{"formula": "V3Cr5", "sg": "P4/mmm, No. 123", "case": "(110) surface, 8.1 Å thick", "xc": "HSE06", "mean density of states in a window of roughly ±0.2 eV centred on E_F [states/eV per atom]": 0.622}
{"formula": "Ba3Mg2", "sg": "P4/mmm", "case": "(101) surface, 12.6 Å film", "xc": "PBEsol", "mean density of states in a window of roughly ±0.2 eV centred on E_F [states/eV per atom]": 1.275}